{"compound": "amorphous InGaZnO4 generated with a cooling rate of 270 K/ps", "system": "O atom (neighbours Ga at 1.88 Å (which has 4 O), In at 2.18 Å (6 O), In at 2.26 Å (5 O), In at 2.29 Å (5 O); 2.72 Å from the defect) at an O vacancy (charge 0; the missing O was bonded to 2 In and 2 Zn; nearest metals Zn at 1.5 Å, Zn at 1.9 Å, In at 1.9 Å, In at 2.4 Å and Ga at 3.5 Å)", "method": "DFT-r2SCAN", "remark": "not checked against measurements; a learned potential made the glass; with the core hole its sign may differ", "initial-state O 1s binding-energy shift (relative to its element's mean in the defect-free film) [eV]": 0.25, "initial-state O 1s binding-energy shift (relative to the same atom without the defect) [eV]": 0.23}